At the r2SCAN level, orthorhombic Zr$_{3}$Ni$_{4}$Si$_{4}$ [No. 71] shows a r2SCAN square-wire resistivity ρ (w = 8 nm, T = 300 K, any SOC correction included) of 66.5 μΩ·cm, a r2SCAN Drude scattering time τ of electrons at 300 K, including any SOC correction of 51.4 fs, a phonon-limited resistivity at 77 K from the Ziman formula (r2SCAN, including any spin-orbit correction) of 3.65 μΩ·cm, a plasma frequency ω$_{p}$ (r²SCAN, with any spin-orbit correction) of 1.72 eV, a phonon-limited TCR at 300 K of 0.390 % per K and a ratio of worst-direction to best-direction resistivity in r2SCAN, after any SOC correction of 3.84.
At the r2SCAN level, monoclinic Sc$_{2}$ZrN$_{3}$ [No. 12] (spin-orbit: if heavy) shows a r2SCAN square-wire resistivity ρ (w = 8 nm, T = 300 K, any SOC correction included) of 28.3 μΩ·cm.
According to r2SCAN, hexagonal SrGa$_{2}$ [No. 191] has a r2SCAN square-wire resistivity ρ (w = 8 nm, T = 300 K, any SOC correction included) of 39.1 μΩ·cm, a r2SCAN Drude scattering time τ of electrons at 300 K, including any SOC correction of 11.7 fs, a phonon-limited electrical resistivity at 77 K from the Ziman formula of 4.95 μΩ·cm, a plasma frequency ω$_{p}$ (r²SCAN, with any spin-orbit correction) of 3.89 eV, a (1/ρ)(dρ/dT) of the phonon-limited resistivity at 300 K in r2SCAN with any SOC correction of 0.354 % per K and a ratio of worst-direction to best-direction resistivity in r2SCAN, after any SOC correction of 2.44.
At the r2SCAN level, trigonal Ti$_{6}$O [No. 163] shows a r2SCAN square-wire resistivity ρ (w = 8 nm, T = 300 K, any SOC correction included) of 118.5 μΩ·cm, a Drude relaxation time at 300 K of 10.9 fs, a phonon-limited resistivity at 77 K from the Ziman formula (r2SCAN, including any spin-orbit correction) of 12.99 μΩ·cm, a r2SCAN plasma frequency of 2.17 eV, a (1/ρ)(dρ/dT) of the phonon-limited resistivity at 300 K in r2SCAN with any SOC correction of 0.375 % per K and a ratio of worst-direction to best-direction resistivity in r2SCAN, after any SOC correction of 1.12.
According to r2SCAN, monoclinic Zr$_{5}$N$_{2}$ [No. 15] has a r2SCAN square-wire resistivity ρ (w = 8 nm, T = 300 K, any SOC correction included) of 105.9 μΩ·cm, a r2SCAN Drude scattering time τ of electrons at 300 K, including any SOC correction of 10.6 fs, a phonon-limited resistivity at 77 K from the Ziman formula (r2SCAN, including any spin-orbit correction) of 12.41 μΩ·cm, a plasma frequency ω$_{p}$ (r²SCAN, with any spin-orbit correction) of 2.18 eV, a (1/ρ)(dρ/dT) of the phonon-limited resistivity at 300 K in r2SCAN with any SOC correction of 0.389 % per K and a ratio of the resistivity along the least conductive direction to that along the most conductive of 1.36.
At the r2SCAN level, rhombohedral Zr$_{3}$TiN$_{4}$ [No. 166] shows a r2SCAN square-wire resistivity ρ (w = 8 nm, T = 300 K, any SOC correction included) of 31.9 μΩ·cm, a r2SCAN Drude scattering time τ of electrons at 300 K, including any SOC correction of 4.6 fs, a phonon-limited resistivity at 77 K from the Ziman formula (r2SCAN, including any spin-orbit correction) of 2.09 μΩ·cm, a plasma frequency ω$_{p}$ (r²SCAN, with any spin-orbit correction) of 7.03 eV, a (1/ρ)(dρ/dT) of the phonon-limited resistivity at 300 K in r2SCAN with any SOC correction of 0.419 % per K and a ratio of worst-direction to best-direction resistivity in r2SCAN, after any SOC correction of 1.06.
At the r2SCAN level, hexagonal YMgAl [No. 189] shows a r2SCAN square-wire resistivity ρ (w = 8 nm, T = 300 K, any SOC correction included) of 45.2 μΩ·cm, a r2SCAN Drude scattering time τ of electrons at 300 K, including any SOC correction of 41.2 fs, a phonon-limited resistivity at 77 K from the Ziman formula (r2SCAN, including any spin-orbit correction) of 5.26 μΩ·cm, a plasma frequency ω$_{p}$ (r²SCAN, with any spin-orbit correction) of 1.82 eV, a (1/ρ)(dρ/dT) of the phonon-limited resistivity at 300 K in r2SCAN with any SOC correction of 0.370 % per K and a ratio of worst-direction to best-direction resistivity in r2SCAN, after any SOC correction of 2.79.
According to r2SCAN, monoclinic NbNi$_{2}$B$_{2}$ [No. 12] (spin-orbit: if heavy) has a r2SCAN square-wire resistivity ρ (w = 8 nm, T = 300 K, any SOC correction included) of 35.3 μΩ·cm.